First-principles data

## Ca2BN2F in Pnma, (0 0 1) facet, 9.9 Å slab
HSE06 results
computed minimum direct energy gap: 3.549 eV

## ordered MoSe0.5Te1.5 in C2/m
HSE12 results
computed minimum direct energy gap: 1.568 eV

## PtGeTe in Pca21
HSE06 results
computed minimum direct energy gap: 0.824 eV

## Li2PbGeS3Se in Cm, (0 1 0) facet, 13.8 Å slab
HSE03 results
computed minimum direct energy gap: 2.749 eV

## InSiTe3 in P-31m
evGW0@r2SCAN results
computed minimum direct energy gap: 1.391 eV

## Sn2InSbSe5 in Cmc2_1, 2D sheet, 1-layer-thick film
HSE12s results
computed minimum direct energy gap: 1.660 eV

## SrTe3 in P-42_1m, (1 0 0) facet, 11.6 Å slab
LDA results
computed minimum direct energy gap: 1.034 eV

## ordered GaP0.2As0.8 in Imm2, (1 0 0) facet, 4.0 Å slab
GGA-PBEsol results
computed minimum direct energy gap: 1.578 eV
expt.: bulk GaP0.2As0.8 (alloy, F-43m): band gap 1.65 eV (300 K, direct, electroreflectance)

## HfNiGe in F-43m
HSE03 results
computed minimum direct energy gap: 1.548 eV
directionally averaged hole effective mass (harmonic mean): 0.440 m0

## Zr2N2O in C2/m, (010) surface, 8.5 Å film
LDA results
computed minimum direct energy gap: 1.437 eV

## Cs2AgIrCl6 in Fm-3m, (110) surface, 7.1 Å film
optB88-vdW results
computed minimum direct energy gap: 0.702 eV

## Rb2KRhF6 in Fm-3m, (1 1 0) facet, 9.4 Å slab
HISS results
computed minimum direct energy gap: 5.506 eV

## LiScSi2O6 in C2/c, (0 0 1) facet, 7.5 Å slab
HISS results
computed minimum direct energy gap: 5.103 eV

## ThOI2 in R3m, 2D sheet, 1-layer-thick film
rVV10 results
computed minimum direct energy gap: 1.567 eV

## Cd3Zn2SeTe4 in Imm2
HISS results
computed minimum direct energy gap: 1.890 eV

## NaAgC2 in P4/mmm, (1 1 0) facet, 10.5 Å slab
GW (G0W0@r2SCAN) results
computed minimum direct energy gap: 4.227 eV

## Rb2TeO2F4 in C2/m, (110) surface, 20.7 Å film
HISS results
computed minimum direct energy gap: 6.230 eV

## silver indium sulfide in Pmn2_1, (1 0 0) facet, 4.1 Å slab
PBEsol+D3(BJ) results
computed minimum direct energy gap: 1.686 eV
expt.: bulk AgInS2 (chalcopyrite, I-42d): band gap 1.87 eV (direct)

## ordered Sn0.2Ge0.4Si0.4 in C2/m, (1 1 0) facet, 8.0 Å slab, dangling bonds saturated with H
GLLB-SC results
computed minimum direct energy gap: 2.457 eV

## CdHgS2 in P3m1, (11-20) surface, 8.3 Å film
HSE12s results
computed minimum direct energy gap: 2.303 eV

## lanthanum tantalate in I4_1/a, (1 0 1) facet, 4.9 Å slab
HSE06 results
computed minimum direct energy gap: 5.713 eV

## Mg2Cd2S3Te in R3m
HSE06 results
computed minimum direct energy gap: 1.392 eV

## TlCdF2Br in P4mm, sheet, 1 layer
HSE06 results
computed minimum direct energy gap: 1.565 eV

## Zn2CdO3 in Cmc2_1, (1 0 0) facet, 10.1 Å slab
HSE06@PBE results
computed minimum direct energy gap: 2.358 eV